formula; symmetry; case; method; result
tetragonal ScAlGe; P4/nmm, #129; (100) surface plane, film thickness 7.7 Å; HISS; mean density of states in a window of roughly ±0.2 eV centred on EF 0.429 states/eV per atom
Ag5Cu; Amm2; -; DFT-PBEsol; "mean density of states in a window of roughly ±0.2 eV centred on EF 0.292 states/eV per atom; Hill shear modulus 32.52 GPa; aggregate Young's modulus Y (VRH) 89.66 GPa; Voigt-Reuss-Hill Poisson ratio ν_VRH 0.379; longitudinal acoustic velocity (polycrystalline average) 3.981 km s⁻¹; transverse sound velocity vt of the polycrystalline aggregate 1.759 km s⁻¹"
SrAg2GeSi; I4mm; (100) surface, 8.7 Å film; vdW-DF2; mean density of states in a window of roughly ±0.2 eV centred on EF 0.381 states/eV per atom
trigonal Co2In3; P-3m1, #164; -; SOGGA; "mean density of states in a window of roughly ±0.2 eV centred on EF 0.988 states/eV per atom; degree of spin polarisation around EF -35.45 %; largest on-site spin moment 0.462 Bohr magnetons"